Computed values

At the DFT (r2SCAN) level, In2AlAs3 (Cc) shows a shear modulus of 34 GPa and an elastic modulus of 86 GPa.
According to DFT (r2SCAN), rock-salt stannous sulfide has a calculated density of 5.10 g/cc, an E_compound − E_competing phases of 96 meV/atom, an atomization energy per atom of 3.50 eV/atom and a density of states at the Fermi level of 0.01 per eV per atom. In the lab, SnS (Pnma) shows a cohesive energy of 682 kJ/mol (heats of formation). In the lab, SnS (herzenbergite, Pnma) shows a density of 5.197 g/cm³ (calculated from cell, X-ray).
At the DFT (r2SCAN) level, RbLiS (#129) shows a calculated density of 2.93 g/cc, an E_compound − E_competing phases of -28 meV/atom and an atomization energy per atom of 3.15 eV/atom.
At the r2SCAN+rVV10 level, the (102) surface plane of SrZnAsF (#129) shows a surface energy γ of 0.69 J/m².
At the r2SCAN+rVV10 level, Na6BaI8 (#225) shows a computed band gap Eg of 4.31 eV.
At the DFT (r2SCAN) level, the (31-2) surface of HfZr4C4 (C2/m) shows a WF of 3.37 eV.
At the TASK level, YTiO3F (#12) shows a computed offset of the lowest direct gap above the band gap from the TASK meta-GGA of 0.10 eV.
At the DFT (r2SCAN) level, CsLaCdTe3 (#63) shows a calculated density of 5.17 g/cc, an E_compound − E_competing phases of -22 meV/atom and an atomization energy per atom of 3.47 eV/atom. In experiments on CsLaCdTe3 (Cmcm), the density is 5.404 g/cm³ (orthorhombic, calculated from X-ray cell).
According to DFT (r2SCAN), Ti6Bi2P (P-62m) has an average volume per atom of 18.2 Å3/atom.
At the DFT (r2SCAN) level, Hf2VC3 (Immm) shows a magnetization M of 0.00 μB per atom.
According to DFT (r2SCAN), the (102) surface of Ti4Sn (P21/m) has a WF of 3.88 eV.
At the r2SCAN+rVV10 level, Tl2GeAs2S6 (#147) shows a K0 of 40 GPa.
At the DFT (r2SCAN) level, La4SiO2 (#63) shows an average volume per atom of 22.7 Å3/atom.
At the r2SCAN+rVV10 level, ordered GaSb0.25As0.75 (#215) shows a shear modulus of 43 GPa and an elastic modulus of 107 GPa.
At the DFT (r2SCAN) level, CaAuP (#194) shows a K0 of 78 GPa.
According to r2SCAN+rVV10, ordered Hg0.25Cd0.75Te (#215) has a computed band gap Eg of 0.71 eV. As measured, Hg0.25Cd0.75Te (alloy, F-43m) has an optical gap of 1.15 eV (film, electrodeposited as x = 0.72, annealed at 300 C with Hg loss, optical absorption).